Computed values

## Ti7B10N2 (space group R-3m)
r2SCAN results
density ρ: 4.72 g/cc
decomposition energy ΔEd (compound minus competing phases): 13 meV per atom
cohesive energy Ec: 6.75 eV atom⁻¹
D(EF): 0.15 per eV per atom